With DFT-r2SCAN, we obtain for Cu2Ge2AsP3 (C2, monoclinic) a shortest Cu–P bond length of 2.24 angstrom, a shortest Ge–P bond length of 2.34 angstrom and a shortest Cu–As bond length of 2.36 angstrom.
With r2SCAN+rVV10, we obtain for BaTa2Se6 (P-31m, trigonal) a Vzz at the Ba nucleus of -0.42 ×10²¹ V/m², a η of the EFG at Ba of 0.00, a magnitude of CQ(Ba) of 2.38 MHz, a position of the highest-frequency peak in the barium NQR spectrum of 1.19 MHz, a Vzz at the Ta nucleus of -12.3 ×10²¹ V/m² and a η of the EFG at Ta of 0.00.
With r2SCAN+rVV10, we obtain for Cs2Sr2BiAs (P4mm, tetragonal) a Cs 5p orbital occupancy per atom of 6.0, an occupied Cs 5p band centre relative to the VBM of -9.42 eV, a Bi 6s orbital occupancy per atom of 1.8, an occupied Bi 6s band centre relative to the VBM of -9.03 eV, a Bi 6p orbital occupancy per atom of 4.9 and an occupied Bi 6p band centre relative to the VBM of -0.44 eV.
With r2SCAN+rVV10, we obtain for Ta2IrTe6 (C2/m) an average Bader volume per Ir atom of 19.6 Å3, an average Bader volume per Ta atom of 16.0 Å3 and an average Bader volume per Te atom of 31.3 Å3.
With DFT-r2SCAN, we obtain for the 119Sn Mössbauer spectrum of Hf4Ni15Sn (P4/mmm, tetragonal) a Sn isomer shift relative to CaSnO3 or SnO2 of 1.38 mm/s, an electric quadrupole splitting at the tin nucleus of -0.15 mm/s, a Vzz at the Sn nucleus of 1.76 ×10²¹ V/m² and a η of the EFG at Sn of 0.00.
Calculations on Ta2Se (C2/m, monoclinic) with DFT-r2SCAN yield an imaginary part of the interband dielectric function at 3 eV of 14 and an imaginary part of the interband dielectric function at 5 eV of 12.
With DFT-HSE06, we obtain for C12H19NO7 (P21, monoclinic) a calculated minimum direct energy gap of 6.10 eV and a calculated band gap in the presence of spin-orbit coupling of 6.10 eV.
Calculations on Ca2Pt2In3Ga (Cm, monoclinic) with DFT-r2SCAN (remark: metallic, and in good metals electrons carry most of the heat) yield a ratio of bulk to shear moduli (K/G) of 2.23, a longitudinal wave velocity of 3.76 km s⁻¹, a transverse sound velocity of 1.99 km s⁻¹, an average sound velocity of 2.23 km s⁻¹, a Debye temp. of 237 K and a minimal lattice thermal conductivity (k_min) of 0.55 W/mK.
Calculations on Au3InBiSb (P21/m, monoclinic) with DFT-HSE06 yield a calculated bandgap of 0.00 eV.
With r2SCAN with spin–orbit coupling, we obtain for magnesium hafnate (MgHfO3) (Pnma, orthorhombic) a valence-band spin splitting Δv of 0.00 meV, a VB spin-splitting coefficient α of 0.00 eV Å, a conduction-band spin splitting Δc of 0.00 meV and a spin-splitting coefficient α for conduction electrons of 0.00 eV Å.
With DFT-r2SCAN, we obtain for Mg3Pd2In9 (Immm) an E_form of -0.18 eV atom⁻¹.
With DFT-r2SCAN, we obtain for ScZr5 (P-62m, hexagonal) an imaginary part of the interband dielectric function at 3 eV of 16 and an imaginary part of the interband dielectric function at 5 eV of 7.6.